| crystal | space group | system | method | specific surface energy [J m-2] |
|---|---|---|---|---|
| tetragonal Ta$_{4}$NiAl(100) surface | P4/nbm | no spin | r2SCAN | 2.91 |
| tetragonal ThPt$_{2}$Al$_{2}$(101) surface | P4/nmm | - | r2SCAN | 1.53 |
| orthorhombic CdIn$_{2}$GeN$_{4}$(010) surface | Pmn2$_{1}$ | - | r²SCAN+rVV10 | 1.65 |
| rhombohedral ordered Hg$_{0.5}$Zn$_{0.5}$O(11-20) surface | R-3m | - | r2SCAN | 0.53 |
| tetragonal ZrNbGe(001) surface | I4/mmm | - | r2SCAN | 1.79 |
| monoclinic BiSb$_{3}$Se$_{6}$(102) surface | P2$_{1}$/m | - | r²SCAN+rVV10 | 0.30 |
| orthorhombic Sc$_{3}$As$_{2}$S(010) surface | Immm | - | PBEsol | 0.73 |
| BaZnIn | Pnma | (101) surface | r2SCAN | 0.42 |
| Ga8P8PoSe31 | P1 | (1-11) surface | r²SCAN+rVV10 | 0.17 |
| orthorhombic TaCoSi(013) surface | Pnma | no spin | r2SCAN | 2.94 |
| orthorhombic Sr$_{2}$ScGaO$_{5}$(211) surface | Ima2 | - | r2SCAN | 1.25 |
| monoclinic TiTaN(101) surface | P2/m | - | r2SCAN | 2.63 |
| Cd3IrO6 | R-3 | (11-20) surface | r2SCAN | 0.92 |
| π-phase Mg$_{3}$FeAl$_{9}$Si$_{5}$(0001) surface | - | no spin | r2SCAN | 0.95 |
| tetragonal Fe$_{3}$Co$_{4}$(110) surface | I4/mmm | - | r2SCAN | 2.69 |
| γ′-Fe$_{3}$PtN(110) surface | - | - | r2SCAN | 2.01 |
| hexagonal HoMgIn(11-21) surface | P-62m | - | r2SCAN | 1.11 |
| monoclinic Hg$_{2}$Cd$_{2}$ZnTe$_{5}$(42-1) surface | C2 | - | r²SCAN+rVV10 | 0.34 |
| AgCu4Nd | No. 216 | (100)-oriented surface | r²SCAN+rVV10 | 1.67 |
| Lu2ScNi9 | R3m | (11-26) surface | r2SCAN | 2.09 |
| orthorhombic HfTe$_{5}$(041) surface | Cmcm | - | r²SCAN+D4 | 0.19 |
| trigonal Ba$_{6}$Ru$_{3}$O$_{12}$Cl$_{2}$(0001) surface | P-3m1 | - | r2SCAN | 0.19 |
| monoclinic LuY$_{15}$Mo$_{16}$O$_{48}$(100) surface | Cm | - | r²SCAN+U | 1.68 |
| tetragonal BaGaAlS$_{4}$(100) surface | P4/nbm | - | r2SCAN | 0.28 |